- Sr3LaP3 [P213]: r2SCAN + spin-orbit coupling valence-band spin-orbit splitting Δ_SO 0.067 eV, magnitude of the valence-band spin splitting 0.00 meV, spin-orbit-induced spin splitting in the conduction band 0.00 meV
- Cr2CAs [R-3m]: r²SCAN ΔH_f -0.09 eV per atom
- BaIr4Si4 [I4/m], 193Ir nuclear gamma resonance (NGR) spectrum: r²SCAN Ir isomer shift relative to Ir metal 0.20 mm/s
- aluminum(III) oxide [P2_1/c]: r²SCAN electron effective mass at 21° from the a axis 0.38 m_0, electron effective mass along [101] 0.40 m_0, electron m* (∥ b) 0.41 m_0
- Pt2AuS4 [P2/m]: r²SCAN valence-band hole effective mass at an angle of 15° to c 0.47 m_0, hole effective mass at 15 degrees from the direction perpendicular to the bc plane 1.4 m_0, b-axis hole effective mass 2.1 m_0
- Li2Mg2(SO4)3 [Pbcn]: HSE calculated VBM–CBM gap 7.77 eV
- Li2IrGa [F-43m]: r²SCAN partial DOS of Ir 5d states at E_F per eV and Ir atom 0.43, partial DOS of Ga 4s states at E_F per eV and Ga atom 0.053, partial DOS of Ga 4p states at E_F per eV and Ga atom 0.38
- ZrTiS4 [P2/m]: HSE calculated VBM–CBM gap 1.05 eV
- PtSnSe4 [P2/m]: r2SCAN+rVV10 5d-projected electron count per Pt site in the occupied bands 8.4, centroid of the occupied Pt 5d PDOS (E_VBM = 0) -4.23 eV, 5s-projected electron count per Sn site in the occupied bands 1.3, centroid of the occupied Sn 5s PDOS (E_VBM = 0) -7.96 eV, 5p-projected electron count per Sn site in the occupied bands 2.1, 4p-projected electron count per Se site in the occupied bands 4.4
- SrCuZnF6 [C2]: r²SCAN volume 13.7 Å3/atom
- Rh5Al2Si [Pbam]: r²SCAN K_0 233 GPa
- Mg4HfIn7 [P-3m1]: r²SCAN rigidity modulus 18.9 GPa, elastic modulus 50.9 GPa, Poisson ratio (ν) 0.34, density ρ 6.40 g/cm³, incompressibility K 54.2 GPa, A^U 0.29
- PuCl5F [Imm2]: r2SCAN+rVV10 magnetic moment 0.50 μ_B/atom
- LiIn3F6 [Fm-3m]: HSE calculated VBM–CBM gap 3.67 eV
- CoNi2Ir8 [C2/m]: r²SCAN mean Co Bader volume 9.2 Å^3, mean Ni Bader volume 9.8 Å^3, mean Ir Bader volume 14.8 Å^3
- W2RhPt6 [C2/m]: r²SCAN DOS at the Fermi level 0.77 per eV per atom